Simulation summary

compound, space group, case, functional, remark, result
Ge_Ni in a-Ni₅₅W₄₅, -, arithmetic mean over sites, RPBE on r2SCAN geometries, the same calculation in r2SCAN missed its lab check; a learned potential made the glass; only 2 sites gave a value; sites were chosen for an easy hop of the host's atom, "ΔQ relative to Ni self-diffusion (ΔE_m − E_b, vacancy mechanism, E_b > 0 for attraction) -0.26 eV"
a-In–Ga–Zn–O with cation ratio In:Ga:Zn = 1:4:1, -, "O atom (bonded to 1 In and 2 Ga at 1.84 to 2.24 Å), melt-quench model no. 8, without defects", LAK on r2SCAN geometries, such values missed their lab check; a learned potential made the glass, C_Q (e²qQ/h) of ¹⁷O 3.88 MHz
beta-Ga2O3, C2/m, "C on O's site next to S on O's site, charge +1, spin 1/2, on the O site with 3 Ga at a mean 1.91 Å and the O site with 3 Ga at a mean 1.91 Å, about C1 symmetry, nucleus: Ga with 3 O at 1.80 to 1.82 Å and 1 S at 2.23 Å, 3.14 Å from the atom with the most spin", HSE, this charge is never the stable one; the isotropic part lacks core polarization, ⁶⁹Ga principal hyperfine coupling constant (smallest in magnitude) 31.9 MHz; ⁶⁹Ga principal hyperfine coupling constant (second largest in magnitude) 32.0 MHz; ⁶⁹Ga A-tensor eigenvalue of largest magnitude 42.1 MHz
F diffusion along the Σ17 (530)[001] symmetric tilt grain boundary in bcc Mo, -, -, GGA-PBEsol, the same calculation in r2SCAN missed its lab check, "activation energy for diffusion along [001] (including any defect formation energy) 0.78 eV; activation energy for diffusion along [3-50] (including any defect formation energy) 1.48 eV; change in diffusion activation energy from bulk to boundary (direction of lowest activation energy) 0.13 eV; segregation-corrected activation energy difference, Q_gb + E_seg − Q_bulk (easiest direction) -2.08 eV"
"TiO₂:In,H (rutile, 2 In_Ti + 2 H_i in 8 f.u.)", -, "lowest arrangement found, stress-free, space group Pm, the ideal rutile cell's axes a ≤ b, single domain at 0 K and fixed strain", GGA-PBEsol, "the same calculation in r2SCAN+rVV10 missed its lab check; the cell is polar, so this may be a frozen ferroelectric's response; undoped rutile TiO2 comes out much too soft", "ε_r along b between E = −1 and +1 MV/cm 83.8; induced polarisation along the b axis at 1 MV/cm, in the stiffer sense 5.82 μC cm⁻²; energy-storage density W at E = 1 MV/cm (E ∥ b, stiffer polarity) 2.74 J/cm³; b-axis polarization induced by a 1 MV/cm field of the softer polarity 8.84 μC cm⁻²; energy storage density at 1 MV/cm along b, in the softer direction 4.68 J/cm³"
monoclinic HfO2, P21/c, "Ca on Hf's site next to interstitial F, charge -3, atom: F with 2 Hf at 2.20 to 2.21 Å, 7 O at 2.35 to 2.73 Å and 1 Ca at 2.47 Å, part of the defect", HSE06 ΔSCF on r2SCAN geometries, "such values missed their lab check, which had only other elements", F 1s core-level binding energy shift relative to substitutional F on the O site in charge state +1 -2.64 eV
an O vacancy near the interface of amorphous Al2O3 on β-Ga2O3(-201), -, "3.1 Å into the amorphous Al2O3 from interface 1, total charge +2, reaction: H in the O vacancy + H on a nearby anion → the vacancy + H2", r2SCAN + transition-state theory with a kT/h prefactor, one path at one site in one model; not checked against measurements, log10(k_rev/s⁻¹) with zero-point energy correction at 125 °C 9.8; log10(k_rev/s⁻¹) with zero-point energy correction at 400 °C 11.3
Ge(100)(2×1) with two H atoms per dimer (one on each Ge), -, "etch step (*Ge)2(*GeH)Ge• + CF4(g) → (*Ge)2(*GeH)GeF + CF3(g) (the dangling bond taking F from CF4), 1.28 nm² surface cell", HSE06-D3(BJ)//r2SCAN+rVV10 with a ωB97M-V cluster correction, r2SCAN+rVV10 missed its lab check on barriers; semilocal DFT tends to lower or remove radicals' barriers, "E_a (from the adsorbed state) 1.98 eV; TS energy relative to isolated reactants 1.82 eV; backward activation energy E_a,b (adsorbed products as reference) 1.14 eV; ΔE_overall (maximum of later-state minus earlier-state energy, incl. desorption) 1.98 eV"
cubic silicon (Si), "Fd-3m, cubic", "interstitial Ga at the perfect 60° dislocation, Burgers vector 1/2⟨110⟩, line along ⟨110⟩, glide plane (111), core structure: glide set, with a 5/7 ring and its core atoms paired along the line, one defect per 15.4 Å of line", r²SCAN, -, "nearest-neighbour distance of Ga in the bulk, charge state +1 2.48 Å; Löwdin partial charge of Ga in the bulk for the +1 charge state -0.04 e"
amorphous In-Ga-Zn oxide (In:Ga:Zn = 1:3:2), -, "O atom (bonded to 1 In, 2 Ga and 1 Zn; to 1 In and 2 Ga without the defect; 3.36 Å from the defect) at an O vacancy (charge +2; the missing O was bonded to 3 Ga; nearest metals Ga at 1.9 Å, Ga at 2.1 Å, Ga at 2.4 Å, Ga at 3.3 Å and Ga at 3.3 Å)", HSE06 on r2SCAN geometries, such values missed their lab check; a learned potential made the glass; includes a lasting rearrangement of the glass, C_Q (e²qQ/h) of ¹⁷O 2.33 MHz
Ge(001) 2×1 surface without co-adsorbates, -, "reaction I* + H* → HI(g) (recombinative desorption) at facing atoms of two dimer rows (Ge-I and Sn-H), 2.56 nm² surface cell", HSE06-D3(BJ)//r2SCAN+rVV10, not checked against measurements, reaction energy including product desorption 1.64 eV
zinc-blende GaAs, F-43m, "Au on Ga's site, net spin 3 μB at charge +1 and 2 μB at charge 0", HSE, the spin is unsure; one charge would lose its carrier to a band; such values missed their lab check, free-to-bound emission linewidth at 0 K (electron capture in charge state +1) 0.10 eV
V_O near the a-SiO₂/β-Ga₂O₃(-201) interface, -, "distance to interface 2 = 3.1 Å, in a-SiO₂, Si coordination number 2", HSE, one site in one model; shallow levels aren't counted; includes a wider rearrangement of the stack; its rebonding leaves an atom further out short of a bond, stable charge with the Fermi level at the VBM of β-Ga₂O₃ 2 e; thermodynamically stable charge state with Fermi level at the conduction band edge of β-Ga₂O₃ 0.00 e
sinoite (disilicon dinitride oxide), -, "(B_Si + O_N) complex, charge -1, spin 1/2, about C1 symmetry, nucleus: Si with 1 O at 1.61 Å and 3 N at 1.73 to 1.74 Å, 2.74 Å from the atom with the most spin", r2SCAN on HSE06 geometries, this charge is never the stable one; the isotropic part lacks core polarization, isotropic ²⁹Si hyperfine parameter A_iso -19.9 MHz; ²⁹Si dipolar hyperfine coupling T (A∥ = a_iso + 2T) -0.84 MHz
parallel-plate capacitor of wurtzite-type Al₀.₆₇Sc₀.₃₃N(0001) with both Mo(110) plates grounded, -, "8 cation planes thick, ordered alloy with zigzag chains of the rarer cation, bcc Mo strained to fit the film, abrupt single-domain model, with 1/3 N added for each outermost cation at its top interface, polarized away from the top interface", r2SCAN+rVV10, not checked against measurements; an electrode reconstructed, normal component of the electric field within the film (negative if directed against the polarisation) 1.4 MV/cm
Al(acac)(CH₃)₂* → Al(CH₃)₂* + acac* on Co(0001), -, acac: acetylacetonate, rev-vdW-DF2, this method puts whole depositions too far uphill, ΔE_r (each adsorbed species calculated separately) 0.70 eV
monoclinic IGZO (InGaZnO₄), "P2/m, monoclinic", "(Hf_In + W_In) complex, with cation order, pair on In (6×O, ⟨d⟩ = 2.19 Å) and In (6×O, ⟨d⟩ = 2.19 Å), m = 1 μB (q = +3), 2 μB (q = +2), metastable structure for q = +3", HSE, the pair isn't bound at some charges, (3+/2+) CTL above the VBM 2.31 eV; (3+/2+) CTL below the CBM 0.71 eV
reaction Sc(N(CH3)2)3* → Sc(CH3NCH2)(N(CH3)2)2* + H* on Al/Sc-terminated Al3Sc(111) precovered with 10.3 H per nm², -, surface cell area 2.03 nm², r2SCAN+rVV10//rev-vdW-DF2, the same calculation in rev-vdW-DF2 missed its lab check on clean surfaces' barriers; the surface itself rearranges, "intrinsic activation energy of the surface step, from the adsorbed reactant 1.16 eV"
amorphous In-Ga-Zn oxide (In:Ga:Zn = 5:1:6), -, "O atom (bonded to 2 In and 1 Zn; 2.92 Å from the defect) at interstitial H (charge +1; as a hydroxyl; nearest metals Ga at 2.4 Å, In at 2.6 Å, Zn at 2.9 Å, In at 3.1 Å and In at 3.2 Å)", LAK on r2SCAN geometries, such values missed their lab check; a learned potential made the glass, C_Q (e²qQ/h) of ¹⁷O 5.70 MHz
Nb4N3, I4/mmm, "Pt migration by the vacancy mechanism, on Nb's site, paired with a vacancy of Nb, rich limits set by the pure elements or spontaneous vacancies, ignoring other compounds", RPBE on r2SCAN geometries, the same calculation in r2SCAN missed its lab check; diffusion in real samples may be far faster, "activation energy of diffusion with equilibrium vacancies, Nb-rich 4.28 eV; activation energy of diffusion with equilibrium vacancies, N-rich 2.91 eV"
alpha-cristobalite SiO₂ (101) surface carrying 4.9 × 10¹⁴ single silanols/cm², -, "band of the bend of OH bonded to Si and Zn (one mode per cell) at the reacting site before the step Zn-O-H* + Hf(NMe2)4 → Zn-O-Hf(NMe2)3* + HNMe2 (earlier: ZnMe2 binds at O-H and loses Me as CH4, then H2O replaces the grafted group's Me with OH, releasing CH4), cell area 1.6 nm²", rev-vdW-DF2, not checked against measurements, IR band intensity per simulation cell (electric field along the surface normal) 22 km/mol
O monovacancy next to 2 La substituted for 2 Hf near the interface of amorphous In₂O₃ capped with amorphous HfO₂, -, "z = 5.4 Å into amorphous HfO₂, with z = 0 at interface 1", HSE, one site in one model; a metastable level; involves a charge at which the stack's own anions bond to each other; this method missed its lab check, (+2/+1) charge transition level above the VBM of amorphous In₂O₃ 1.82 eV
the reaction SiH2I2* → SiHI2* + H* on Si-terminated NbSi2(10-12) precovered with 7.8 CH3O per nm², -, 1.53 nm² cell, rev-vdW-DF2, "this method missed its lab check on clean surfaces' barriers; the barrier may be too high, as the path starts above the reactants' lowest state; the surface itself rearranges; the layer rearranges into a higher form than its reference, and a lower one may exist; the barrier may be too low, as DFT didn't follow the whole path", "E_a,app (from the gas-phase reactant) 1.11 eV"
amorphous In-Zn oxide (In:Zn = 5:1), -, "O atom (bonded to 2 In and 1 Zn; 3.86 Å from the defect) at an O vacancy (charge +2; the missing O was bonded to 3 In; nearest metals In at 1.9 Å, In at 2.0 Å, In at 2.2 Å, In at 3.7 Å and In at 3.9 Å)", HSE06 on r2SCAN geometries, such values missed their lab check; a learned potential made the glass, C_Q (e²qQ/h) of ¹⁷O 4.99 MHz
reaction of RuF₅ with SiHCl₃ to form Ru(SiCl₃)F₄ and HF in the gas phase, -, -, ωB97M-V//ωB97X-D3(BJ), not checked against measurements; a far lower saddle may exist, "Δ‡H at 298 K (quartet path, vs. separated reactants) 71.8 kJ mol⁻¹"
cubic magnesium oxide (MgO), "Fm-3m, cubic", "recoiling O atom, struck atom bonded to 6 Mg, 184 atoms per cell, 0 K, momentum transfer along [0.63 1 -0.58], 40° off the direction to a bonded atom, Mg lying 3.5 Å downrange at a lateral offset of 0.9 Å", r2SCAN molecular dynamics, this method missed its lab check in oxides; from the kinematics of one head-on collision with a free atom, "threshold Xe ion energy for any lasting displacement damage 200 eV; knock-on threshold E_th (incident electron energy, any stable defect) 405 keV"
reaction Si2H6* → 2 SiH3* on Ru/Si-terminated CsCl-type RuSi(110) precovered with 6.2 CO per nm², -, surface cell area 0.97 nm², RPBE//rev-vdW-DF2, "an adsorbate has partly split; an adsorbed state may be short-lived; it may split as it lands; the reactant is unbound in this method, so this means little", "intrinsic activation energy of the surface step, from the adsorbed reactant 0.70 eV"
2H-MoS2, P63/mmc, "F on S's site next to Ti on Mo's site, 2H polytype, at the measured lattice, charge -1", r²SCAN, "such values missed their lab check, which had only other elements", "initial-state shift in S 2p core-electron binding energy (ΔCEBE) from its perfect-crystal value, for a single atom 2.3 Å from the defect center -0.87 eV; Mo 3d core-electron binding energy shift ΔCEBE referenced to defect-free bulk (initial-state model, mean of 2 atoms at a distance of 2.5 Å from the defect centre) -0.23 eV; S 2p core-electron binding energy shift ΔCEBE referenced to defect-free bulk (initial-state model, mean of 2 atoms at a distance of 2.6 Å from the defect centre) -0.94 eV; S 2p core-electron binding energy shift ΔCEBE referenced to defect-free bulk (initial-state model, mean of 2 atoms at a distance of 3.2 Å from the defect centre) -0.91 eV; initial-state shift in Mo 3d core-electron binding energy (ΔCEBE) from its perfect-crystal value, for a single atom 3.3 Å from the defect center -0.54 eV; initial-state shift in Mo 3d core-electron binding energy (ΔCEBE) from its perfect-crystal value, for a single atom 3.4 Å from the defect center -0.53 eV"
splitting of the silicon model compound SiF₃-Si(OH)₃ at the Si-Si bond by the F⁻ anion in water, -, "associative attack at 1 molar etchant, with 3 more water molecules included explicitly", ωB97M-V/SMD//B3LYP-D4, this method missed its lab check, "Gibbs free energy of the first transition state (Si-F bond formation) relative to the separated reactants at 25 °C 3.8 kJ mol⁻¹; relative free energy ΔG of the adduct IM1 at 25 °C (separated reactants taken as zero) -37.1 kJ mol⁻¹; ΔG(TS2, Si–O formation + H transfer) vs. separated reactants at 25 °C 30.4 kJ mol⁻¹; Gibbs free energy of the second intermediate (adduct) relative to the separated reactants at 25 °C 25.7 kJ mol⁻¹; ΔG(TS3) vs. separated reactants, Si–Si bond breaking, T = 25 °C 52.8 kJ mol⁻¹; Gibbs free energy of intermediate 3 (bond cleaved, new group on the central atom) relative to the separated reactants at 25 °C 24.9 kJ mol⁻¹"
"layered hexagonal phase of AlN containing lithium at 12.5% and vanadium at 12.5% of the cation sites, constrained to stay flat", -, "fully relaxed, single Al₃₆Li₆V₆N₄₈ SQS", HSE06 on r2SCAN+rVV10 geometries, not checked against measurements, valence band offset relative to the wurtzite phase (anion-aligned) -0.40 eV; CBM relative to wurtzite CBM (aligned at the anions) -0.54 eV
Rh(C₂H₄)₂* ⟶ Rh(C₂H₄)* + C₂H₄* on Al/Rh-terminated RhAl(110) with an Al(CH₃) areal density of 4.0 per nm², -, surface cell area 1.01 nm², rev-vdW-DF2, this method missed its lab check on clean surfaces' barriers; the layer rearranges into a lower form than its reference, "E_a of the reverse step, with the products adsorbed apart as the reference 1.84 eV"
HfZrO4, Pc, "La on Hf's site next to Y on Zr's site, polar orthorhombic phase, Hf and Zr in alternate (001) planes, charge -1, spin 1/2, about C1 symmetry, nucleus: O with 2 Hf at 2.05 to 2.12 Å and 1 Zr at 2.17 Å, 2.71 Å from the atom with the most spin", HSE, this charge is never the stable one; the defect's images may have set the spin's place, p-orbital spin population in the atom's PAW sphere 0.029 electrons